Simulation summary

Calculations on the •Ge≡Ge3 defect near the GeO<sub>2</sub>/Ge(001) interface (1.5 Å into the Ge from interface 2, total charge 0, reaction: Ge• + HF → Ge-F + H) with LC-ωPBE (remark: one path at one site in one model; the released atom ends up bonded, not free; not checked against measurements) yield an E<sub>FS</sub> − E(DB⁰) − E(HF, gas) of 0.47 eV and a ΔE(∞), reactants and products each at infinite separation of 1.50 eV.